First-principles data

Task: estimate the DFT-LDA result for LiLa2AgO2S2 in #115.
Answer: hole effective mass m_h* harmonically averaged over directions 0.611 mₑ

Q: What does WC give for RbCrSe2 (rubidium chromium selenide) in #166?
A: The effective mass of electrons is 0.36 mₑ.

Q: What does r²SCAN give for La3Sn4Ge2 (lanthanum tin germanide) in #12 (on the lattice of La3Al4Ge2)?
A: The average nearest-neighbor distance ⟨d_NN⟩ is 2.723 Å and the mean Sn-site bond distance (CN = 3) is 2.664 Å.

Task: estimate the BLYP result for La3YAu4Pb4 in C2/m.
Answer: electronic DOS in a window of about ±0.4 eV centered on the Fermi energy 0.448 states/eV per atom